LAK predicts that Pt₅TlSi in No. 123 (geometry optimized at the r²SCAN level) has a product ρλ of resistivity and mean free path (constant mean free path, along a) of 13.1 ×10⁻¹⁶ Ω m², a product ρλ of resistivity and mean free path (constant mean free path, along c) of 17.8 ×10⁻¹⁶ Ω m² and a product ρλ of resistivity and mean free path (constant mean free path, from the conductivity's mean over directions) of 14.4 ×10⁻¹⁶ Ω m².